Computed values

We ran r2SCAN on MgIn2Ga in P4/mmm (remark: metallic, and in good metals electrons carry most of the heat) and found that its bulk modulus divided by modulus of rigidity is 3.89, its longitudinal speed of sound is 3.29 km s⁻¹, its shear wave velocity is 1.44 km s⁻¹, its average elastic wave velocity vm is 1.63 km s⁻¹, its Debye temperature is 172 K and its minimum lattice thermal conductivity is 0.43 W/m·K.

We ran r2SCAN+rVV10 on C4H4Ag2O4S in P2_1/c and found that its sulfur electric field gradient (Vzz) is -19.1 ×10²¹ V/m², its EFG asymmetry parameter η at the S site is 0.74, its S quadrupolar coupling constant CQ (absolute value) is 32.1 MHz and its highest NQR transition frequency for S is 17.5 MHz.

When Mo9S11Tl2 in R-3 is calculated with r2SCAN, the formation energy from the elements is -0.76 eV atom⁻¹.

We ran r2SCAN+rVV10 on Rb2NaSbCl6 in P21/c and found that its calculated direct gap Eg^dir is 3.65 eV and its calculated band gap including spin-orbit coupling is 3.36 eV.

When AlCl6Cu2 in Ibam is calculated with r2SCAN+rVV10, the magnetization is 0.053 T and the spin polarization at the Fermi level is -100 %.

When AsBa2Ge3Pd4 in P-4m2 is calculated with r2SCAN, the imaginary part of the interband dielectric function at 3 eV is 6.6 and the imaginary part of the interband dielectric function at 5 eV is 8.1.

When Ag4CaGa2 in R-3m is calculated with r2SCAN, the calcium electric field gradient (Vzz) is -1.04 ×10²¹ V/m², the EFG asymmetry parameter η at the Ca site is 0.00, the Ca quadrupolar coupling constant CQ (absolute value) is 1.03 MHz, the highest NQR transition frequency for Ca is 0.220 MHz, the gallium electric field gradient (Vzz) is 4.91 ×10²¹ V/m² and the EFG asymmetry parameter η at the Ga site is 0.00.

When Au4Ca3Ga2In2 in P-3m1 is calculated with r2SCAN, the imaginary part of the interband dielectric function at 0.5 eV is 63, the imaginary part of the interband dielectric function at 0.75 eV is 31, the imaginary part of the interband dielectric function at 1 eV is 19, the imaginary part of the interband dielectric function at 1.25 eV is 19, the imaginary part of the interband dielectric function at 1.5 eV is 23 and the imaginary part of the interband dielectric function at 2 eV is 19.

When BaTi(PO4)2 in P-3m1 is calculated with r2SCAN, the G is 40.1 GPa, the Young modulus is 103 GPa, the ν is 0.29, the crystal density is 3.68 g/cc, the bulk modulus B is 68.3 GPa and the universal anisotropy factor AU is 0.81.

When PaH3F9 in Cc is calculated with r2SCAN+rVV10, the ⟨V_Bader⟩(Pa) is 14.6 Å³, the ⟨V_Bader⟩(H) is 0.9 Å³ and the ⟨V_Bader⟩(F) is 15.4 Å³.

When Ni5SiTi in P4/mmm is calculated with r2SCAN, the (ρλ)_max (worst transport axis) is 33.8 ×10⁻¹⁶ Ω m².

We ran r2SCAN on Ni6Si2Yb3 in Im-3m and found that its electron occupation of the 3p subshell per silicon atom is 3.0 and its occupied Si 3p band centre relative to EF is -3.91 eV.

When O6SrW2 in C2/m is calculated with r2SCAN+U shifted to the HSE06 gap, the calculated energy difference ΔE (absorption onset minus band gap) is 0.10 eV, the threshold energy for direct absorption of 10 per micrometer is 2.36 eV and the ideal PCE at 0.5 μm absorber thickness (direct transitions only) is 21.4 %.

We ran r2SCAN on Au3Ca2Ga6 in P-62m and found that its plasma energy ħω_p is 4.07 eV, its Fermi-surface rms average of vF is 6.30 ×10⁵ m/s, its ρ0λ product is 20.1 ×10⁻¹⁶ Ω m², its smallest intraband plasma frequency is 3.47 eV, its max. plasma freq. is 5.07 eV and its resistivity × MFP along the best axis is 12.3 ×10⁻¹⁶ Ω m².

We ran r2SCAN on F30SeSr7Y6 in R-3 and found that its mean atomic volume is 13.5 Å3/atom.

When MgO10V5 in P1 is calculated with r2SCAN+U, the bulk elastic modulus is 149 GPa.